Calculated properties

rhombohedral La6CoRh2Pt in R3, rhombohedral | r²SCAN | unscreened Drude ħω_p 2.32 eV | lowest plasmon energy 10.45 eV | LSPR quality factor −ε′/ε″ (λ = 633 nm) 0.02 | percentage of solar radiation absorbed by an opaque slab 44 % | luminous transmittance T_lum for a 10 nm thin film 25 % | width of the hyperbolic region 0.00 eV
monoclinic Ca3La2Si4 in P21/c, monoclinic | r²SCAN | n(La 5d) per atom summed over filled states 2.1 | barycentre of the filled part of the La 5d band referenced to the valence band edge Ev -1.92 eV | n(La 4f) per atom summed over filled states 0.2 | barycentre of the filled part of the La 4f band referenced to the valence band edge Ev -1.15 eV | n(Si 3p) per atom summed over filled states 3.5 | barycentre of the filled part of the Si 3p band referenced to the valence band edge Ev -1.74 eV
tetragonal Gd2O2BrCl in P4mm, tetragonal | HSE06 | calculated bandgap energy 5.96 eV
tetragonal MgHf2ZrN in P4/mmm, tetragonal | r²SCAN | minimum Hf–N interatomic distance 2.21 Å | minimum Zr–N interatomic distance 2.29 Å | minimum Mg–Zr interatomic distance 3.13 Å